According to VASP (PBEsol, Makov-Payne), fourfold vacancy beside Sn in HfO2 at Δμ(O) = −1 eV has a thermal trap depth (1st electron) of 2.02 eV, an optical detrapping energy of the first captured electron of 3.41 eV and a correlation energy U of the defect center of -0.494 eV.